Compound & Space group & Theory & Remark & Result \\
\hline
Sm$_{3}$Os$_{2}$O$_{10}$ & P$\bar{1}$, No. 2 & DFT-r2SCAN & 4f levels left out & states at Fermi level with spin-orbit coupling 0.21 per eV per atom \\
Ba$_{3}$Zn$_{4}$Sn$_{4}$ & Immm, No. 71 & DFT-r2SCAN & - & states at Fermi level with spin-orbit coupling 0.24 per eV per atom \\
CaScPt$_{2}$Ga$_{2}$ & P$\bar{3}$m1, No. 164 & DFT-r2SCAN & - & states at Fermi level with spin-orbit coupling 0.54 per eV per atom \\
Ni$_{3}$Pt & P6$_{3}$/mmc, No. 194 & DFT-r2SCAN & - & states at Fermi level with spin-orbit coupling 1.01 per eV per atom; cohesive energy with spin-orbit coupling 4.76 eV/atom \\
La$_{6}$Ru$_{2}$Sn & C2/m, No. 12 & DFT-r2SCAN & - & states at Fermi level with spin-orbit coupling 0.78 per eV per atom \\
La$_{6}$SbP$_{2}$S$_{3}$ & C2/m, No. 12 & r2SCAN+rVV10 & - & states at Fermi level with spin-orbit coupling 0.37 per eV per atom \\
Hf3Ni2Ge3 & Cmcm & DFT-r2SCAN & - & states at Fermi level with spin-orbit coupling 0.44 per eV per atom \\
Ca$_{3}$Au$_{8}$Sb & R3m, No. 160 & DFT-r2SCAN & - & states at Fermi level with spin-orbit coupling 0.37 per eV per atom \\
La$_{2}$AgSnSe$_{5}$ & Cmc2$_{1}$, No. 36 & r2SCAN+rVV10 & - & states at Fermi level with spin-orbit coupling 0.34 per eV per atom \\
La$_{5}$Pb$_{3}$I & P6$_{3}$/mcm, No. 193 & DFT-r2SCAN & - & states at Fermi level with spin-orbit coupling 0.46 per eV per atom \\
Hf$_{6}$CoSb$_{2}$ & P$\bar{6}$2m, No. 189 & DFT-r2SCAN & - & states at Fermi level with spin-orbit coupling 0.54 per eV per atom \\
Hf$_{4}$Zr$_{5}$ & I4/mmm, No. 139 & DFT-r2SCAN & - & states at Fermi level with spin-orbit coupling 1.36 per eV per atom; cohesive energy with spin-orbit coupling 5.71 eV/atom \\
Hf2ZnAl & Amm2 & DFT-r2SCAN & - & states at Fermi level with spin-orbit coupling 0.59 per eV per atom; cohesive energy with spin-orbit coupling 4.62 eV/atom \\
YBiPdSe$_{3}$ & Cmcm, No. 63 & r2SCAN+rVV10 & - & states at Fermi level with spin-orbit coupling 0.08 per eV per atom \\
SrCuSn$_{4}$ & P2$_{1}$/m, No. 11 & DFT-r2SCAN & - & states at Fermi level with spin-orbit coupling 0.43 per eV per atom \\
LaY2AcSe4 & P2/m & r2SCAN+rVV10 & - & states at Fermi level with spin-orbit coupling 0.45 per eV per atom \\
Mn$_{3}$Pt$_{4}$Ga & I4/mmm, No. 139 & DFT-r2SCAN & - & states at Fermi level with spin-orbit coupling 0.20 per eV per atom \\
Hf$_{2}$RuB$_{2}$ & P4/mbm, No. 127 & DFT-r2SCAN & - & states at Fermi level with spin-orbit coupling 0.27 per eV per atom; cohesive energy with spin-orbit coupling 7.01 eV/atom \\
LaNiSn$_{3}$ & Cmmm, No. 65 & DFT-r2SCAN & - & states at Fermi level with spin-orbit coupling 0.31 per eV per atom \\
Ta$_{3}$WSe$_{8}$ & Cm, No. 8 & r2SCAN+rVV10 & - & states at Fermi level with spin-orbit coupling 0.19 per eV per atom \\
Pd$_{3}$Au$_{2}$Ge & Cmmm, No. 65 & DFT-r2SCAN & - & states at Fermi level with spin-orbit coupling 0.35 per eV per atom \\
Pd$_{5}$PtSn$_{2}$ & Pbam, No. 55 & DFT-r2SCAN & - & states at Fermi level with spin-orbit coupling 0.24 per eV per atom \\
CaGa$_{2}$Sn & P4/mmm, No. 123 & DFT-r2SCAN & - & states at Fermi level with spin-orbit coupling 0.52 per eV per atom \\
HgGa4Sb4Te & R3m & r2SCAN+rVV10 & - & states at Fermi level with spin-orbit coupling 0.002 per eV per atom \\